Q: What does PET-MAD-S 1.6 (machine-learned potential) give for a two-dimensional structure of Bi<sub>6</sub>SSe<sub>2</sub>Te<sub>6</sub> (remark: doubtful: the cell and its end members may not have kept one structure)?
A: The alloy formation energy referenced to the corresponding Bi<sub>2</sub>Te<sub>2</sub>Se and Bi<sub>2</sub>Te<sub>2</sub>S sheets is 1.918 meV per atom.

Task: estimate the WC result for As<sub>2</sub>CrV (#26) (remark: doubtful: it includes the strain energy of another functional's geometry).
Answer: ΔE<sub>f</sub> -0.4 eV atom⁻¹